At the rVV10 level, VPt3Te8 [P-3m1, no. 164] shows a density of states within about 0.4 eV of the Fermi level of 0.532 states/eV per atom, a spin polarisation near the Fermi level of 39.59 % and a largest spin moment on one atom of 1.917 μB.